Simulation summary

r2SCAN+rVV10 run on vacuum-separated HfO₂ (001) slab containing 6 cation planes and constructed from the non-centrosymmetric orthorhombic structure (space group Pca2_1), polar axis c, with 1 × (O replaced by N on the positive face and O replaced by F on the negative face) per 26 Å² cell (remark: not checked against measurements) finished: average bond length of 2-fold coordinated F at the negative polar surface = 2.13 Å, average Bader charge of F bonded to 2 cations at the negative polar face = -0.76 e, average bond length of 2-fold coordinated O at the negative polar surface = 1.98 Å, average Bader charge of O bonded to 2 cations at the negative polar face = -1.21 e, average bond length of 3-fold coordinated O at the negative polar surface = 2.16 Å, average Bader charge of O bonded to 3 cations at the negative polar face = -1.35 e